{"compound": "TmNi3Ga2", "space_group": "P6/mmm", "method": "r2SCAN meta-GGA", "shear modulus [GPa]": 70, "Young's modulus [GPa]": 180}
{"compound": "BaEr2CoO5", "space_group": "Immm, No. 71", "method": "r²SCAN+U", "shear modulus [GPa]": 75, "Young's modulus [GPa]": 192}
{"compound": "CeCr2Al20", "space_group": "Fd-3m, No. 227", "method": "r2SCAN meta-GGA", "shear modulus [GPa]": 67, "Young's modulus [GPa]": 161}
{"compound": "Pd2Se", "space_group": "Pnma", "method": "r2SCAN meta-GGA", "shear modulus [GPa]": 16, "Young's modulus [GPa]": 46}
{"compound": "Dy5S4", "space_group": "R-3m, No. 166", "method": "r2SCAN meta-GGA", "shear modulus [GPa]": 39, "Young's modulus [GPa]": 103}
{"compound": "PbIr2O6", "space_group": "P-31m", "method": "r2SCAN meta-GGA", "shear modulus [GPa]": 44, "Young's modulus [GPa]": 114}
{"compound": "Mg2MnWO6", "space_group": "R3, No. 146", "method": "r²SCAN+rVV10", "shear modulus [GPa]": 72, "Young's modulus [GPa]": 185}
{"compound": "Cu2GeSe4", "space_group": "I-42m, No. 121", "method": "r2SCAN meta-GGA", "shear modulus [GPa]": 12, "Young's modulus [GPa]": 32}
{"compound": "Ca3Fe2Si4O14", "space_group": "C2/c, No. 15", "method": "r²SCAN+U", "shear modulus [GPa]": 43, "Young's modulus [GPa]": 113}
{"compound": "PbMg(BO3)2", "space_group": "R-3, No. 148", "method": "r²SCAN+rVV10", "shear modulus [GPa]": 77, "Young's modulus [GPa]": 197}
{"compound": "Ho3Fe5O12", "space_group": "Ia-3d", "method": "r²SCAN+U", "shear modulus [GPa]": 78, "Young's modulus [GPa]": 204}
{"compound": "Ni4TiGeO8", "space_group": "F-43m", "method": "r²SCAN+U+rVV10", "shear modulus [GPa]": 80, "Young's modulus [GPa]": 213}